First-principles data

[transition-state theory on r²SCAN+rVV10] a single Mo adatom on Al(111) under 1.5% of biaxial compression (remark: not checked against measurements; a lower site may have been missed; functionals disagree on its spin; the prefactor is assumed, and may be tenfold off): adatom-surface atom exchange rate per path at 25 °C = 3.9 s⁻¹, adatom-surface atom exchange rate per path at 100 °C = 970 s⁻¹, adatom-surface atom exchange rate per path at 250 °C = 530000 s⁻¹, adatom-surface atom exchange rate per path at 400 °C = 1.7e+07 s⁻¹